[optB86b-vdW] hexagonal Ge3C (P-6m2) (remark: doubtful): D(E) averaged from about 0.2 eV below to about 0.2 eV above EF = 0.187 states/eV per atom
[AM05] tetragonal InPdSb (P4/nmm): D(E) averaged from about 0.2 eV below to about 0.2 eV above EF = 0.420 states/eV per atom
[DFT (LDA)] tetragonal Au3Zr2Al (P4/mmm) (remark: doubtful): D(E) averaged from about 0.2 eV below to about 0.2 eV above EF = 0.726 states/eV per atom
[DFT (LDA)] cubic GaZnTiCa (F-43m): D(E) averaged from about 0.2 eV below to about 0.2 eV above EF = 0.998 states/eV per atom, mean Fermi velocity ⟨vF⟩ = 2.185 10⁵ m/s, highest spin magnetic moment among all atomic sites = 0.000 μB, spin polarization ratio near the Fermi energy = 14.00 %
[BLYP] tetragonal CoMnLaP2 (I-4m2): D(E) averaged from about 0.2 eV below to about 0.2 eV above EF = 0.711 states/eV per atom
[DFT-PBEsol] tetragonal RuTa2 (I4/mcm): D(E) averaged from about 0.2 eV below to about 0.2 eV above EF = 0.984 states/eV per atom, directionally averaged bare plasma frequency = 3.361 eV, free-carrier plasma energy in the ab plane = 3.178 eV, c-axis Drude plasma frequency = 3.700 eV, bulk resistivity × MFP, directional mean = 13.40 10⁻¹⁶ Ω m², ρ0λ within the basal plane = 14.28 10⁻¹⁶ Ω m²
[HISS] hexagonal GaPt2Zn4Si (P-6m2): D(E) averaged from about 0.2 eV below to about 0.2 eV above EF = 0.121 states/eV per atom
[DFT-PBEsol] hexagonal SnCuY (P63mc): D(E) averaged from about 0.2 eV below to about 0.2 eV above EF = 0.162 states/eV per atom